Calculated properties

Compound & Symmetry & Functional & Bulk modulus [GPa] \\
\hline
Sn2AsTe & R-3m & GGA-PBEsol & 59 \\
Zr4Te3Se & Pm & GGA-PBEsol & 102 \\
CaPdPtAu4 & I-4m2 & GGA-PBEsol & 146 \\
AgAuHg2S2 & P-1 & GGA-PBEsol & 32 \\